Compound; Symmetry; Functional; Result
CoPd; P4/mmm; r2SCAN; "interband imaginary permittivity ε″ at 0.5 eV 34; interband imaginary permittivity ε″ at 0.75 eV 36; interband imaginary permittivity ε″ at 1 eV 35; interband imaginary permittivity ε″ at 1.25 eV 37; interband imaginary permittivity ε″ at 1.5 eV 33; interband imaginary permittivity ε″ at 2 eV 20"
Na2Cu2NpSe4; C2/m; r2SCAN; "number of electrons in occupied 3d states per Cu atom 9.7; occupied Cu 3d band center relative to the valence band maximum -2.22 eV; number of electrons in occupied 6d states per Np atom 2.4; number of electrons in occupied 5f states per Np atom 4.0; occupied Np 5f band center relative to the valence band maximum -1.26 eV; number of electrons in occupied 4p states per Se atom 4.8"
NbPt4; Imma; r2SCAN; "free-carrier plasma energy without interband screening 3.27 eV; minimum unscreened plasma energy over polarizations 2.84 eV; absorptance averaged over the solar spectrum in the opaque limit 38 %; light transmittance τv of a 10 nm layer 10 %; bandwidth of hyperbolic dispersion 0.00 eV; avg. Im ε_inter for λ from 800 to 2500 nm 48"
Hf3Fe2; P4/mmm; r2SCAN; maximum integrated spin magnetization within an atomic sphere 1.26 Bohr magnetons
Ba3TaAs4; Pnma; r2SCAN+rVV10; "dNN(Ta–As) 2.41 Å; dNN(Ba–As) 3.23 Å"
CaMgZn17; R3m; r2SCAN; "average QTAIM atomic volume of Ca 13.7 Å3; average QTAIM atomic volume of Mg 7.4 Å3; average QTAIM atomic volume of Zn 16.1 Å3"
Mg2Zn15Ga2; R-3m; r2SCAN; "reflectivity (450 nm) 81 %; reflectivity (550 nm) 80 %; reflectivity (633 nm) 78 %; reflectivity (650 nm) 78 %"
ZrTi3N4; Pm-3m; r2SCAN; "mean atoms-in-molecules (AIM) charge on Zr 2.13 e; mean atoms-in-molecules (AIM) charge on Ti 1.80 e; mean atoms-in-molecules (AIM) charge on N -1.88 e"
Zr2AsPS2; Imm2; r2SCAN; "interband imaginary permittivity ε″ at 3 eV 14; interband imaginary permittivity ε″ at 5 eV 11"
Rh8AuB5; C2/m; r2SCAN; DOS at EF with SOC 0.45 per eV per atom
BaCuAs2; Cmcm; r2SCAN; "dNN(Cu–As) 2.51 Å; dNN(Ba–As) 3.36 Å"
CsRb3Hg4Br12; R32; r2SCAN+rVV10; "mean atoms-in-molecules (AIM) charge on Cs 0.88 e; mean atoms-in-molecules (AIM) charge on Rb 0.86 e; mean atoms-in-molecules (AIM) charge on Hg 0.69 e; mean atoms-in-molecules (AIM) charge on Br -0.52 e"
Cs3CeAc2O6; C2/m; r2SCAN+U; "dNN(Ce–O) 2.45 Å; dNN(Ac–O) 2.55 Å; dNN(Cs–O) 3.13 Å"
CuAlGeS4; I-4; r2SCAN; "in-plane electron effective mass m*ab 0.95 m_e; electron mass parallel to the c-axis 0.83 m_e"
C17H16N2S3; P-1; r2SCAN+rVV10; formation energy per atom 0.01 eV atom⁻¹
Ba3Sb2O8; R-3m; r2SCAN; "average QTAIM atomic volume of Ba 23.8 Å3; average QTAIM atomic volume of Sb 12.5 Å3; average QTAIM atomic volume of O 16.5 Å3"